Simulation summary

bare Cu(111), reaction HfCl4 → HfCl3* + Cl* at a full inhibitor layer of benzoic acid (bound by PhCOOH → C7H5O2* + ½ H2; 5.4 per nm²), 1.48 nm² cell, gas at 10 Pa by transition-state theory on optB88-vdW//r2SCAN+rVV10 (remark: not checked against measurements; an inhibitor lifts off the surface, over an unknown barrier; from a constrained structure, not a true saddle; includes a rearrangement of the surface; the inhibitors move aside, over an unknown barrier; the top may be a constrained point on the way into the layer; with estimated vibrations) → log10 k$_{fwd}$ (k$_{fwd}$ in s⁻¹, adsorbed reactant) at 250 °C -5.7
bare Cu(111) versus α-cristobalite SiO2(101) with 4.9 NH2 per nm², initial uptake of tetrakis(ethylmethylamido)hafnium with no inhibitor, precursor pressure of 10 Pa by transition-state theory on r2SCAN+rVV10 (no better than guessing on published processes) (remark: this method missed its lab check on sticking probabilities; first steps on ideal surfaces, not a film's selectivity; the slab has a lower form; this approach missed its lab check on selectivity; uptake on Cu(111) may be too high) → log10 of the uptake rate on Cu(111) over that on aminated cristobalite (150 °C) 3.2, log10 of the uptake rate on Cu(111) over that on aminated cristobalite (250 °C) 4.4, log10 of the uptake rate on Cu(111) over that on aminated cristobalite (350 °C) 5.1
pristine Ru(0001), reaction CoCp2 → C10H9Co* + H* (by C-H scission; CoCp2 = bis(cyclopentadienyl)cobalt) at a full inhibitor layer of acetylacetone (enol) (bound by Hacac → C5H7O2* + ½ H2; 2.5 per nm²), A = 1.57 nm² per cell by rev-vdW-DF2//r2SCAN+rVV10 (remark: not checked against measurements; the inhibitors move aside, over an unknown barrier) → final-state energy with products adsorbed, relative to reactants at infinite separation -0.50 eV
chlorinated ($\bar{1}$11) face of monoclinic-phase HfO$_{2}$ with 2.3 singly coordinated and 6.9 bridging Cl ligands per nm², MoF6 adsorbed, lateral cell area 1.31 nm², under 10 Pa of gas by transition-state theory on optB88-vdW//r2SCAN+rVV10 (remark: not checked against measurements; includes the strain of a crowded layer) → log10 of the equilibrium site occupancy (fraction of sites) by the intact molecule at 250 °C, neglecting reactions -8.5
pristine Mo(110), reaction MoO2Cl2 → MoO2Cl2* (between the inhibitors) at a full inhibitor layer of butanethiol (bound by BuSH → C4H9S* + ½ H2; 5.9 per nm²), less one molecule per cell,, A = 1.54 nm² per cell by rev-vdW-DF2//r2SCAN+rVV10 (remark: not checked against measurements; the top may be a constrained point on the way into the layer) → apparent barrier (transition state vs. separated reactants) -0.42 eV
amorphous Al2O3 with 7.2 OH per nm², carrying the product of O-H* + MoCp2H2 → O-MoH2(C5H5)* + CpH, reaction MoH2(C5H5)* + H2 → MoH3* + CpH, 1.11 nm² cell, gas at 10 Pa by transition-state theory on r2SCAN+rVV10 (remark: not checked against measurements; a lower path may exist; a spin crossing wasn't calculated; one patch of a glass that a learned potential made; the product can fall back, so it assumes a further step that takes 1 s; the slab has a lower form) → log10 of the net rate per site in s⁻¹ at 150 °C, ignoring competing reactions -18.1, log10 of the net rate per site in s⁻¹ at 250 °C, ignoring competing reactions -16.6, log10 of the net rate per site in s⁻¹ at 350 °C, ignoring competing reactions -15.6, log10 of the net rate per site in s⁻¹ at 450 °C, ignoring competing reactions -13.1
bare W(110), reaction Hf(NMe2)4 → C8H23HfN4* + H* (by C-H scission; Hf(NMe2)4 = tetrakis(dimethylamido)hafnium) at a full inhibitor layer of aniline (bound by aniline → C6H6N* + ½ H2; 2.7 per nm²), 1.48 nm² cell by optB88-vdW//r2SCAN+rVV10 (remark: not checked against measurements; an unconfirmed saddle; the inhibitors move aside, over an unknown barrier) → apparent barrier (transition state vs. separated reactants) 0.13 eV, surface reaction barrier starting from the adsorbed state 1.25 eV, shift of the transition-state energy by the inhibitor, inhibited less uninhibited surface, each at its best site 3.06 eV
amorphous MoO3 with 4.1 OH per nm² (a model of molybdenum's native oxide), reaction [C2H5O]* + HfCl4 → Cl* + [C2H5O]HfCl3 at a full inhibitor layer of ethanol (bound by EtOH + OH* → C2H5O* + H2O; 3.4 per nm²), less one molecule per cell,, 1.46 nm² cell by HSE06-D3(BJ)//r2SCAN+rVV10 (remark: not checked against measurements; in the adsorbed product the ligand only bridges to the surface; one patch of a glass that a learned potential made; other bonds change too) → final-state energy with products adsorbed, relative to reactants at infinite separation -1.45 eV
TiN(111) with θ(O) = 1 at the next N sites and θ(H) = 1/3 on top of the O, HfCl4 adsorbed on a full inhibitor layer of 3-hexyne (bound by hexyne + H* → C6H11*; 3.1 per nm²), A = 1.62 nm² per cell by optB88-vdW//r2SCAN+rVV10 (remark: not checked against measurements) → non-dissociative adsorption energy (negative if bound) -0.56 eV
clean distorted cubic-phase TaN(100), aniline adsorbed, lateral cell area 1.54 nm², under 10 Pa of gas by transition-state theory on r2SCAN+rVV10 (remark: not checked against measurements; a structure isn't fully relaxed; the ideal slab's distortion is peculiar to this cell) → log10 of the equilibrium site occupancy (fraction of sites) by the intact molecule at 250 °C, neglecting reactions 0.0
Cu2O(100) with 5.6 bridging OH per nm² (a model of copper's native oxide), carrying the product of O-H* + MoOF4 → O-MoOF3* + HF, H2 adsorbed, 1.43 nm² cell by transition-state theory on r2SCAN+rVV10 (remark: not checked against measurements; the precursor's own reaction is doubtful) → Arrhenius E$_{des}$ for intact molecular desorption at 250 °C 0.01 eV, log10 of the pre-exponential for desorption of the adsorbed molecule without reaction, in s⁻¹, at 250 °C 12.7, lg(k$_{des}$/s⁻¹), molecular desorption, T = 150 °C 12.6, lg(k$_{des}$/s⁻¹), molecular desorption, T = 250 °C 12.6, lg(k$_{des}$/s⁻¹), molecular desorption, T = 350 °C 12.6, lg(k$_{des}$/s⁻¹), molecular desorption, T = 450 °C 12.6
amorphous-like RuO$_{2}$ layer on Ru(0001) with 3.8 surface OH per nm² (modelling Ru's native oxide), reaction O-H* + Hf(NEtMe)4 → O-Hf(NEtMe)3* + HNEtMe (Hf(NEtMe)4 = tetrakis(ethylmethylamido)hafnium), lateral cell area 1.57 nm², under 10 Pa of gas by transition-state theory on rev-vdW-DF2//r2SCAN+rVV10 (remark: this method missed its lab check on sticking probabilities; a lower path may exist; a lower, reacted state exists; a structure isn't fully relaxed; assumes that the by-product leaves before the product settles; includes a change of the surface's moments; includes a rearrangement of the surface; its electronic state is in doubt; one patch of a glass that a learned potential made; with estimated vibrations) → lg(r$_{f}$ / s⁻¹) per site, reverse reaction excluded, T = 250 °C 4.1
bare β-Mo2N(001), reaction SiMe3(NMe2) → C5H14NSi* + H* (by C-H scission, on the surface's metal atoms; SiMe3(NMe2) = (dimethylamino)trimethylsilane), A = 1.44 nm² per cell by rev-vdW-DF2//r2SCAN+rVV10 (remark: not checked against measurements; its electronic state is in doubt; r2SCAN+rVV10's magnetism here may be an artefact; the slab has a lower form) → final-state energy with products adsorbed, relative to reactants at infinite separation -1.79 eV
a-SiO$_{2}$ slab with 4.1 surface OH per nm², reaction O-[C10H23Si]* + HfCp(NMe2)3 → O-Hf(C5H5)(NMe2)2* + [C10H23Si]NMe2 (HfCp(NMe2)3 = (cyclopentadienyl)tris(dimethylamido)hafnium) at a full inhibitor layer of (dimethylamino)dimethyl(octyl)silane (bound by SiMe2(nOct)(NMe2) + H* → SiC10H23* + C2H7N; 2.8 per nm²), less one molecule per cell,, lateral cell area 1.45 nm², under 10 Pa of gas by transition-state theory on ωB97M-V//r2SCAN+rVV10 (remark: not checked against measurements; one patch of a glass that a learned potential made; the reference layer relaxed to a lower form; the slab has a lower form; with estimated vibrations) → log10 k$_{fwd}$ (k$_{fwd}$ in s⁻¹, adsorbed reactant) at 250 °C -15.8
bare Ru(0001) versus hydroxylated hexagonal La2O3(0001), with 10.0 OH per nm², initial uptake of RuO4 with no inhibitor, precursor pressure of 10 Pa by transition-state theory on r2SCAN+rVV10 (no better than guessing on published processes) (remark: this method missed its lab check on sticking probabilities; first steps on ideal surfaces, not a film's selectivity; the limits are for a further step that takes 1 s or no time; the slab has a lower form; this approach missed its lab check on selectivity; uptake on Ru(0001) may be too high) → lower estimate of log10 of the relative uptake rate, Ru(0001) vs. La$_{2}$O$_{3}$, at T = 150 °C 0.0, lower estimate of log10 of the relative uptake rate, Ru(0001) vs. La$_{2}$O$_{3}$, at T = 250 °C 0.1, lower estimate of log10 of the relative uptake rate, Ru(0001) vs. La$_{2}$O$_{3}$, at T = 350 °C 0.5, upper limit of log10(R_Ru(0001)/R_La$_{2}$O$_{3}$) for uptake at 150 °C 8.0, upper limit of log10(R_Ru(0001)/R_La$_{2}$O$_{3}$) for uptake at 250 °C 9.4, upper limit of log10(R_Ru(0001)/R_La$_{2}$O$_{3}$) for uptake at 350 °C 10.7
wurtzite CoO(0001) with 5.7 bridging OH per nm² (a model of cobalt's native oxide) versus amorphous SiO2 with 4.1 OH per nm², initial uptake of dicarbonyl(cyclopentadienyl)(ethyl)ruthenium with no inhibitor, precursor at 10 Pa by transition-state theory on rev-vdW-DF2//r2SCAN+rVV10 (no better than guessing on published processes) (remark: this method missed its lab check on sticking probabilities; first steps on ideal surfaces, not a film's selectivity; one patch of a glass that a learned potential made; the slab has a lower form; this approach missed its lab check on selectivity; this method nearly closes the oxide's gap; uptake on SiO2 is rough) → orders of magnitude in uptake-rate ratio, oxidized Co over SiO$_{2}$, at 150 °C -5.6, orders of magnitude in uptake-rate ratio, oxidized Co over SiO$_{2}$, at 250 °C -4.7, orders of magnitude in uptake-rate ratio, oxidized Co over SiO$_{2}$, at 350 °C -4.1
bare C54-TiSi2(001), reaction Hf(MeCp)2Me(OMe) → Hf(MeCp)2(OMe)* + Me* (Hf(MeCp)2Me(OMe) = methoxo(methyl)bis(methylcyclopentadienyl)hafnium), 1.57 nm² cell by rev-vdW-DF2//r2SCAN+rVV10 (remark: r2SCAN+rVV10 missed its lab check on barriers; a lower, reacted state exists; the saddle may be that of another motion; the slab has a lower form) → surface reaction barrier starting from the adsorbed state 0.31 eV
amorphous Si3N4 with 4.3 NH2 and 4.3 NH per nm², H2O adsorbed on a full inhibitor layer of butanoic acid (bound by nPrCOOH + NH2* → C4H7O2* + NH3; 4.3 per nm²), 1.16 nm² cell by transition-state theory on r2SCAN+rVV10 (remark: this method missed its lab check on layers' densities and losses; one patch of a glass that a learned potential made; the slab has a lower form) → Arrhenius E$_{des}$ for intact molecular desorption at 250 °C 0.59 eV, log10 of the pre-exponential for desorption of the adsorbed molecule without reaction, in s⁻¹, at 250 °C 15.9, lg(k$_{des}$/s⁻¹), molecular desorption, T = 150 °C 8.9, lg(k$_{des}$/s⁻¹), molecular desorption, T = 250 °C 10.3, lg(k$_{des}$/s⁻¹), molecular desorption, T = 350 °C 11.2, lg(k$_{des}$/s⁻¹), molecular desorption, T = 450 °C 11.8
H-terminated Ge(100)-(2×1), one H per surface dimer atom, reaction Ge-H* + MoCl5 → Ge-MoCl4* + HCl, A = 1.28 nm² per cell by rev-vdW-DF2//r2SCAN+rVV10 (remark: not checked against measurements) → final-state energy with products adsorbed, relative to reactants at infinite separation -0.71 eV, overall energy change of reaction from isolated reactants to isolated products -0.51 eV, by-product desorption energy 0.20 eV
H-terminated Si(110) (one H per top-layer Si atom), bis(cyclopentadienyl)ruthenium adsorbed, lateral cell area 1.25 nm², under 10 Pa of gas by transition-state theory on optB88-vdW//r2SCAN+rVV10 (remark: not checked against measurements) → log10 of the equilibrium site occupancy (fraction of sites) by the intact molecule at 250 °C, neglecting reactions -7.6
amorphous Si2N2O with 1.7 NH2, 3.4 OH and 3.4 NH per nm², reaction N-H* + Hf(NMe2)4 → N-Hf(NMe2)3* + HNMe2 (Hf(NMe2)4 = tetrakis(dimethylamido)hafnium) at a full inhibitor layer of (dimethylamino)trimethylsilane (bound by SiMe3(NMe2) + H* → SiC3H9* + C2H7N; 2.5 per nm²), less one molecule per cell,, 1.18 nm² cell, gas at 10 Pa by transition-state theory on ωB97M-V//r2SCAN+rVV10 (remark: not checked against measurements; its edge-sharing tetrahedra may be unusually reactive; one patch of a glass that a learned potential made; the slab has a lower form; with estimated vibrations) → log10 k$_{fwd}$ (k$_{fwd}$ in s⁻¹, adsorbed reactant) at 250 °C -7.3
pristine Si–Co–Si trilayer-terminated CoSi$_{2}$(111), reaction Ru(tmm)(CO)3 → Ru(tmm)(CO)2* + CO* (with further changes of bonds; Ru(tmm)(CO)3 = tricarbonyl(trimethylenemethane)ruthenium), lateral cell area 1.10 nm², under 10 Pa of gas by transition-state theory on optB88-vdW//r2SCAN+rVV10 (remark: r2SCAN+rVV10 missed its lab check on sticking probabilities; a higher saddle may lie on the way; a lower path may exist; a lower, reacted state exists; other bonds change too) → log10(k$_{rev}$/s⁻¹) at 250 °C 3.5
hydroxylated w-ZnO(0001) with 5.6 bridging OH nm⁻², reaction HfCl4 → HfCl3* + Cl* at a full inhibitor layer of butanethiol (bound by BuSH + OH* → C4H9S* + H2O; 5.5 per nm²), lateral cell area 1.44 nm², under 10 Pa of gas by transition-state theory on r2SCAN+rVV10 (remark: not checked against measurements; a higher saddle may lie on the way; an unconfirmed saddle; other bonds change too; the polar slab has an unscreened field; with estimated vibrations) → log10 of the pre-exponential factor for the reaction from the adsorbed state in s⁻¹ at 250 °C 11.3, log10 k$_{fwd}$ (k$_{fwd}$ in s⁻¹, adsorbed reactant) at 250 °C -10.1
bare Pt(111), methoxo(methyl)bis(methylcyclopentadienyl)hafnium adsorbed, 1.07 nm² cell, gas at 10 Pa by transition-state theory on optB88-vdW//r2SCAN+rVV10 (remark: not checked against measurements; its electronic state is in doubt) → log10 of the equilibrium site occupancy (fraction of sites) by the intact molecule at 250 °C, neglecting reactions 0.0
hydroxylated monoclinic ZrO2(-111), with 4.5 bridging OH per nm², reaction O-[C5H13O2Si]* + MoCl5 → O-MoCl4* + [C5H13O2Si]Cl* at a full inhibitor layer of trimethoxy(propyl)silane (bound by Si(nPr)(OMe)3 + H* → SiC5H13O2* + CH4O; 2.3 per nm²), less one molecule per cell,, 1.33 nm² cell by r2SCAN+rVV10 (remark: not checked against measurements; an unconfirmed saddle; other bonds change too) → apparent barrier (transition state vs. separated reactants) -0.78 eV, surface reaction barrier starting from the adsorbed state 0.83 eV
bare TiC(100), bis(ethylcyclopentadienyl)ruthenium adsorbed on a full inhibitor layer of butanethiol (bound by BuSH → C4H9S* + H*; 2.5 per nm²), 1.21 nm² cell by r2SCAN+rVV10 (remark: not checked against measurements) → non-dissociative adsorption energy (negative if bound) -1.03 eV
wurtzite CoO(0001) with 5.7 bridging OH per nm² (a model of cobalt's native oxide), reaction O-[C6H11]* + Hf(NMe2)4 → O-Hf(NMe2)3* + [C6H11]NMe2* (Hf(NMe2)4 = tetrakis(dimethylamido)hafnium) at a full inhibitor layer of 3-hexyne (bound by hexyne + H* → C6H11*; 2.8 per nm²), less one molecule per cell,, 1.40 nm² cell, gas at 10 Pa by transition-state theory on r2SCAN+rVV10 (remark: not checked against measurements; an unconfirmed saddle; the product can fall back, so it assumes a further step that takes 1 s; with estimated vibrations) → log10 of the net rate per site in s⁻¹ at 150 °C, ignoring competing reactions -13.7, log10 of the net rate per site in s⁻¹ at 250 °C, ignoring competing reactions -14.1, log10 of the net rate per site in s⁻¹ at 350 °C, ignoring competing reactions -15.3